{"formula": "calcium ferrite-type Al₂CaO₄", "sg": "No. 62", "xc": "optB86b-vdW", "calculated band gap [eV]": 4.86}
{"formula": "YScCSe", "sg": "P-3m1", "xc": "BEEF-vdW", "calculated band gap [eV]": 0.00}
{"formula": "AlB₂GaP₄", "sg": "No. 6", "xc": "HSE06", "calculated band gap [eV]": 1.24}
{"formula": "BaGeSr", "sg": "No. 216", "case": "on the lattice of BaSrSi", "xc": "M05-2X", "calculated band gap [eV]": 2.21}
{"formula": "AlCrGa₃", "sg": "No. 166", "xc": "r²SCAN", "calculated band gap [eV]": 0.00}
{"formula": "O₄TaY", "sg": "No. 30", "case": "on the lattice of ScTaO4", "xc": "HSE06", "calculated band gap [eV]": 5.19, "expt.": "unstrained O4TaY (phase not stated): optical gap 5.0 eV (luminescence excitation spectrum)"}
{"formula": "LiCu6In", "sg": "P-6m2", "xc": "r²SCAN", "calculated band gap [eV]": 0.00}
{"formula": "ordered In₀.₂₅Al₀.₇₅Sb", "sg": "No. 8", "xc": "HISS", "calculated band gap [eV]": 1.79}
{"formula": "AgCuZr", "sg": "No. 129", "xc": "HSE06", "calculated band gap [eV]": 0.00}
{"formula": "NZr₃", "sg": "No. 167", "xc": "AM05", "calculated band gap [eV]": 0.00}
{"formula": "C₂N₃Nb₂W₃", "sg": "No. 156", "xc": "PBEsol+DMFT", "calculated band gap [eV]": 0.00}
{"formula": "O₆PbSc₂Ti", "sg": "No. 146", "case": "+3.6% biaxial strain in the (0001) plane, other dimensions held", "xc": "SOGGA", "calculated band gap [eV]": 2.44}
{"formula": "AlBiSe", "sg": "P21/m", "case": "+2.4% uniaxial strain along [010], other dimensions held", "xc": "HSE06+D3(BJ)", "calculated band gap [eV]": 1.11}
{"formula": "Ag₂Cd₂P₄Sr₃", "sg": "No. 164", "xc": "optB88-vdW", "calculated band gap [eV]": 0.00}
{"formula": "Zr2MnRh", "sg": "P4/mmm", "xc": "PBEsol+DMFT", "calculated band gap [eV]": 0.00}
{"formula": "BW₂", "sg": "No. 140", "xc": "HSE12s", "calculated band gap [eV]": 0.00, "expt.": "band gap 0 eV (a metal, no gap)"}
{"formula": "Ag₂BaGeSSe₃", "sg": "No. 1", "case": "+2% uniaxial strain along [100], other dimensions held", "xc": "GW (G₀W₀@r2SCAN)", "calculated band gap [eV]": 1.32}
{"formula": "CuLaSi", "sg": "No. 194", "xc": "HSE06", "calculated band gap [eV]": 0.00}
{"formula": "CsCl3", "sg": "R-3m", "xc": "LDA", "calculated band gap [eV]": 2.22}
{"formula": "AgAlSiSe4", "sg": "I-4", "xc": "DD-RSH-CAM", "calculated band gap [eV]": 3.33}
{"formula": "CN₂Ta₂W", "sg": "No. 38", "xc": "HSE06", "calculated band gap [eV]": 0.00}
{"formula": "GeSi₅", "sg": "No. 44", "case": "+3% uniaxial strain along [001]", "xc": "HSE06", "calculated band gap [eV]": 0.93}
{"formula": "InAl5As3Sb3", "sg": "P3m1", "case": "-0.5% biaxial strain in the (11-20) plane", "xc": "SCAN", "calculated band gap [eV]": 0.68}
{"formula": "GaAlBSbP2", "sg": "C2", "xc": "HSE06", "calculated band gap [eV]": 0.89}
{"formula": "In₂O₄Sr", "sg": "No. 11", "xc": "HSE06", "calculated band gap [eV]": 3.66, "expt.": "In2O4Sr (tunnel structure, Pnma): band gap 3.6 eV"}
{"formula": "AlLiO₈Se₂", "sg": "No. 12", "xc": "r²SCAN", "calculated band gap [eV]": 3.89}
{"formula": "GeMnPdSiSr", "sg": "No. 5", "xc": "HISS", "calculated band gap [eV]": 0.00}
{"formula": "cubic perovskite BaNbO3", "sg": "Pm-3m", "case": "at 5 GPa", "xc": "HSEsol", "calculated band gap [eV]": 0.00}
{"formula": "Al₄MoPt₂Ti", "sg": "No. 47", "xc": "PBEsol", "calculated band gap [eV]": 0.00}
{"formula": "F₈SiSr₂", "sg": "No. 12", "case": "+2% uniaxial strain along [001]", "xc": "r2SCANh", "calculated band gap [eV]": 8.60}
{"formula": "Co₂Ge₃PtTi₃", "sg": "No. 155", "xc": "r²SCAN", "calculated band gap [eV]": 0.00}
{"formula": "Ca₂Cl₂SiSr", "sg": "No. 71", "case": "on the lattice of SrPb2SiCl2", "xc": "r²SCAN", "calculated band gap [eV]": 0.19}